Crystal, Theory, Remark, Reaction energy (each species adsorbed separately) [eV]
"HCl* + O* → OH* + Cl* on NiSi2 (111), Si-terminated surface", rev-vdW-DF2, not checked against measurements, -2.16
decomposition of chemisorbed or physisorbed HCO to surface-bound CO and H on N/Ti-terminated TiN(100), rev-vdW-DF2, not checked against measurements, 0.37